* Mo2Co3Cu [R-3m]: HSEsol (remark: doubtful: the cells may be in different spin or electronic states, so their differences needn't come from the stated change) cell volume per atom 12 Å³ per atom
* CrCoNi3 [Cm]: GGA-PBEsol cell volume per atom 10 Å³ per atom
* K<sub>4</sub>AuBr<sub>2</sub>Cl [P2/m, No. 10]: PET-OMAD-S (machine-learned potential) (remark: without LO-TO splitting) highest Γ-point phonon frequency 145 cm-1
* Hg4SSeTe2 [R3m, No. 160]: PET-OMat-S (machine-learned potential) formation enthalpy -0.1 eV per atom
* NbTa2AsSb2 [Amm2]: DFT-LDA electronic DOS in a window of about ±0.2 eV centered on the Fermi energy 0.202 states/eV per atom
* hafnium tin oxide (HfSn<sub>2</sub>O<sub>6</sub>) [P-31m, No. 162], uniaxially strained by +2.4% along [0001]: GGA-PBEsol (remark: without LO-TO splitting) highest Γ-point phonon frequency 697 cm-1
* InB3N4 [P-43m], at 3 GPa: GGA-PBEsol frequency of the lowest Γ-point optical mode (negative values denote imaginary frequencies) 272.1 cm-1, κ<sub>l</sub>,avg (300 K) 18.72 W/mK, lattice thermal conductivity (κ<sub>xx</sub> + κ<sub>yy</sub> + κ<sub>zz</sub>)/3 at 300 K with one isotope per element 18.91 W/mK
* Pt-Cd-In compound Pt<sub>9</sub>CdIn<sub>2</sub> [P-3m1, No. 164]: HISS electronic DOS in a window of about ±0.4 eV centered on the Fermi energy 0.547 states/eV per atom
* Ti2IrNi3 [R-3m]: SOGGA11 formation enthalpy -0.5 eV per atom
* hafnium titanium nitride (Hf<sub>2</sub>TiN<sub>2</sub>) [R3m, No. 160]: GGA-PBEsol formation enthalpy -1.4 eV per atom
* Fr<sub>2</sub>Na<sub>6</sub>Te<sub>3</sub>Se [Fmm2, No. 42]: MN15-L hole eff. mass (directional harmonic avg.) 1.536 m0
* YScSn [P4/nmm]: SCAN electronic DOS in a window of about ±0.2 eV centered on the Fermi energy 0.759 states/eV per atom
* HfGeO4 [Pmn21]: r2SCAN+D3(BJ) electron effective mass 0.39 m0
* vanadium aluminum carbide (V<sub>6</sub>Al<sub>2</sub>C) [Immm, No. 71]: vdW-DF3-opt1 electronic DOS in a window of about ±0.2 eV centered on the Fermi energy 0.685 states/eV per atom
* In<sub>2</sub>Ga<sub>2</sub>PAs<sub>3</sub> [P3m1, No. 156], uniaxially strained by +1.2% along [0001]: r²SCAN (remark: without LO-TO splitting) highest Γ-point phonon frequency 325 cm-1
* BaGaBO3F2 [P63/m]: HSE03 calculated lowest direct bandgap 7.309 eV